Calculated properties

elementary step CH3CH2OH* ⟶ CH2CH2OH* + H* on a Ru(0001) surface precovered with 2,3-dimethylbutadiene at 1.3 nm⁻², 1.59 nm² cell, dmbd: 2,3-dimethylbutadiene by harmonic transition-state theory on rev-vdW-DF2 (remark: this method missed its lab check on clean surfaces' barriers; any barrier to entering the layer is left out) => log10 of the reaction probability per collision from the gas (300 °C, if the layer doesn't block it) -3.0
the reaction CH3CH2I* → CH3CHI* + H* on Mo(110) precovered with 1.8 CH2CHCHCH2 per nm², 1.12 nm² cell by harmonic transition-state theory on RPBE//rev-vdW-DF2 (remark: the layer has a lower arrangement that the search missed; any barrier to entering the layer is left out; only an estimate, as no saddle converged; may be too fast, as any rise to the separated fragments isn't counted; a reactant or product has no intact minimum; further bonds break past the saddle) => log10 of the reaction probability per collision from the gas (300 °C, if the layer doesn't block it) -4.6
(CH3)3CNH2* → CH3C(CH2)(CH3)NH2* + H* step on iridium(111) carrying 2.5 preadsorbed N,N'-dimethylacetamidinate (Me-amd) ligands per nm², 1.61 nm² cell, Me-amd: N,N'-dimethylacetamidinate by harmonic transition-state theory on optB88-vdW//rev-vdW-DF2 (remark: the same calculation in rev-vdW-DF2 missed its lab check on clean surfaces' barriers; any barrier to entering the layer is left out; may be too fast, as any rise to the separated fragments isn't counted) => log10 of the reaction probability per collision from the gas (300 °C, if the layer doesn't block it) -3.3
reaction Co(iPr-amd)2* → Co(CH3CH(CH3)NC(CH3)NC(CH3)CH3)(iPr-amd)* + H* on Co/Si-terminated CoSi(100) precovered with 10.2 H per nm², 1.56 nm² cell, iPr-amd: N,N'-diisopropylacetamidinate by harmonic transition-state theory on optB88-vdW//rev-vdW-DF2 (remark: the same calculation in rev-vdW-DF2 missed its lab check on clean surfaces' barriers; the barrier may be far too high, as the path may not begin at the reactant's lowest pose; may be too fast, as any rise to the separated fragments isn't counted) => log10 of the reaction probability per collision from the gas (300 °C, if the layer doesn't block it) 0.0
breakup of surface-bound Rh(CH2CHCH2)3 into adsorbed Rh(CH2CHCH2)2 and CH2CHCH2 fragments on the (111) face of rhodium already carrying 7.6 CO per square nanometer, supercell area of 1.57 nm² by harmonic transition-state theory on RPBE//rev-vdW-DF2 (remark: the path may rise further; any barrier to entering the layer is left out; only an estimate, as no saddle converged; may be too fast, as any rise to the separated fragments isn't counted) => log10 of the reaction probability per collision from the gas (300 °C, if the layer doesn't block it) -11.5
the reaction Ti(CH3)Cl3* → Ti(CH2)Cl3* + H* on Si-terminated C54-TiSi2(111) precovered with 8.8 CH3 per nm², 1.36 nm² cell by harmonic transition-state theory on rev-vdW-DF2 (remark: this method missed its lab check on clean surfaces' barriers; the surface itself rearranges; the layer rearranges into a higher form than its reference, and a lower one may exist; may include a further rebuilding of the surface; may be too fast, as any rise to the separated fragments isn't counted) => log10 of the reaction probability per collision from the gas (300 °C, if the layer doesn't block it) -20.2
reaction Ru(Me-amd)2(CO)2* → Ru(CH3NC(CH3)NCH2)(Me-amd)(CO)2* + H* on Al-terminated RuAl(100) precovered with 1.9 Me-amd per nm², 1.61 nm² cell, Me-amd: N,N'-dimethylacetamidinate by harmonic transition-state theory on RPBE//rev-vdW-DF2 (remark: any barrier to entering the layer is left out; may be too fast, as any rise to the separated fragments isn't counted) => log10 of the reaction probability per collision from the gas (300 °C, if the layer doesn't block it) -32.0
the reaction IrCl(CO)3* → Ir(CO)3* + Cl* on Si-terminated IrSi(011) (axes b < a < c) precovered with 10.2 H per nm², 1.57 nm² cell by harmonic transition-state theory on optB88-vdW//rev-vdW-DF2 (remark: the same calculation in rev-vdW-DF2 missed its lab check on clean surfaces' barriers; the layer rearranges into a higher form than its reference, and a lower one may exist; any barrier to entering the layer is left out; may be too fast, as any rise to the separated fragments isn't counted) => log10 of the reaction probability per collision from the gas (300 °C, if the layer doesn't block it) 0.0
reaction SiCl4* → SiCl3* + Cl* on Si-terminated PtSi(011) (axes b < a < c) precovered with 5.7 Cl per nm², supercell area of 1.58 nm² by harmonic transition-state theory on optB88-vdW//rev-vdW-DF2 (remark: the same calculation in rev-vdW-DF2 missed its lab check on clean surfaces' barriers; the barrier may be too high, as the path starts above the reactants' lowest state; the saddle has no imaginary mode on a rigid slab; the layer rearranges into a higher form than its reference, and a lower one may exist; may be too fast, as any rise to the separated fragments isn't counted) => log10 of the reaction probability per collision from the gas (300 °C, if the layer doesn't block it) -19.2
Si2Cl6* dissociation to 2 SiCl3* on CoSi2(111) (Si-terminated) with a preadsorbed CH2CHCH2 coverage of 5.4 nm⁻², supercell area of 1.12 nm² by harmonic transition-state theory on RPBE//rev-vdW-DF2 (remark: the surface itself rearranges; no saddle, and the path may rise further; may be too fast, as any rise to the separated fragments isn't counted) => log10 of the reaction probability per collision from the gas (300 °C, if the layer doesn't block it) -29.0